a-In–Ga–Zn–O with cation ratio In:Ga:Zn = 1:1:2, O atom (bonded to 1 In, 2 Ga and 1 Zn at 1.86 to 2.39 Å), sample 1, generated by quenching, no defect introduced by r2SCAN with semicore states (remark: such values missed their lab check; a learned potential made the glass) -> quadrupole coupling C_Q of ¹⁷O -2.72 MHz